DFT results

Ba2EuReO6 [Fm-3m], (110) surface, ending in 2 O over Ba2EuReO2 by r2SCAN meta-GGA -> work function Φ 2.82 eV
Ti2CrRh [P4/mmm], (100) surface, ending in CrRh over 2 Ti and, on the other side, ending in 2 Ti over CrRh by r2SCAN meta-GGA -> mean specific surface energy 2.47 J/m^2, tensile surface stress averaged over both faces and all in-plane directions 2.1 N/m